Within r2SCAN meta-GGA, Mg2Nb2O7 (space group P-1) is found to have a conduction-band Fröhlich electron–phonon coupling constant of 6.58, a Fröhlich coupling constant α for holes of 5.33, an E<sub>bind</sub> of the hole polaron of 445 meV and an effective longitudinal optical phonon frequency of 77 meV.
Within r2SCAN meta-GGA, orthorhombic La<sub>2</sub>TiO<sub>5</sub> (space group Pnma) is found to have a conduction-band Fröhlich electron–phonon coupling constant of 5.68, a Fröhlich coupling constant α for holes of 5.96 and an effective longitudinal optical phonon frequency of 59 meV.